Calculated properties

Crystal, Space group, Case, Theory, Remark, Result
rock-salt MgS, -, at 2.5 gigapascals, GW (G0W0 from PBE), -, computed E_gap 4.3 eV
MgMnBO4, "Ccc2, orthorhombic", -, PBE+U, -, a-axis length 8.823 Å; b-axis length 14.38 Å; unit-cell edge length c 5.383 Å
ZrTi3O8, C222, -, SevenNet-l3i5+D3(BJ) (machine-learned potential), -, mean atomic volume 12 Å3/atom
RuCoNiSi6, "P3m1, trigonal", -, PET-OMat-S (machine-learned potential), -, G_Hill 39.75 GPa; Young's modulus (Voigt–Reuss–Hill average) 109.7 GPa; c11 194.2 GPa; c12 116.9 GPa; c13 130.9 GPa; c33 221.7 GPa
InGaAl2P4, Pm, -0.75% uniaxial strain along [010], r2SCAN, -, hole conductivity effective mass (directional harmonic mean) 0.399 m0; E_strain 0.515 meV per atom; uniaxial stress (tension positive) -0.981 GPa
ordered Hf0.5Zr0.5O2, "Pmmn, orthorhombic", +0.8% biaxial strain parallel to (001), PBE, doubtful, hole conductivity effective mass (directional harmonic mean) 1.508 m0
Al4GeO8, "C2/m, monoclinic", -, MACE-MPA-0 (machine-learned potential), -, G_Hill 95.39 GPa; Young's modulus (Voigt–Reuss–Hill average) 241.0 GPa; Poisson's ratio (Hill) 0.263; polycrystalline longitudinal sound velocity 8.769 km s⁻¹; polycrystalline transverse sound velocity 4.971 km s⁻¹; θ_D^el 758.6 K
NaBaSnBiO6, "F-43m, cubic", -, PBE, -, a-axis length 8.402 Å; mass density 6.539 g/cc; avg. NN distance r_NN 2.261 Å